Simulation summary

Within r2SCAN-D4//rev-vdW-DF2, the sublimation Ag2(C10H19N2)2(s) → Ag2(C10H19N2)2(g) (C10H19N2 has SMILES CC(C)(C)N=C1CCC(C)(C)[N-]1) (molecular solid, P21/c, 2 f.u. per primitive cell) (remark: the same calculation in rev-vdW-DF2 missed its lab check on differences between like compounds) is found to have a latent heat of sublimation at 298 K of 146.4 kJ/mol.
solid Pt(C9H5F5NO)2 (C9H5F5NO has SMILES [O-]C(=Cc1ccccn1)C(F)(F)C(F)(F)F) (molecular solid in P21/c, primitive cell of 2 formula units, assumed to pack like the corresponding palladium compound) was studied in r2SCAN-D4//rev-vdW-DF2 (remark: the same calculation in rev-vdW-DF2 missed its lab check on differences between like compounds), where its latent heat of sublimation at 298 K equals 148.6 kJ/mol.
Within PBE0-D4//rev-vdW-DF2, the Mo(C5H4-tBu)2H2 molecular crystal (molecular solid, P-1, 2 f.u. per primitive cell) (remark: the same calculation in rev-vdW-DF2 missed its lab check on differences between like compounds) is found to have a latent heat of sublimation at 298 K of 98.6 kJ/mol.
solid Co(C7H10N2)2(C8H5F3NO)2 (C7H10N2 has SMILES CN(C)c1ccncc1, C8H5F3NO has SMILES [O-]C(=Cc1ccccn1)C(F)(F)F) (P-1 phase, molecular solid, 1 formula unit in each primitive cell) was studied in PBE0-D4//rev-vdW-DF2 (remark: the same calculation in rev-vdW-DF2 missed its lab check on differences between like compounds; a free molecule has an imaginary mode), where its latent heat of sublimation at 298 K equals 202.4 kJ/mol.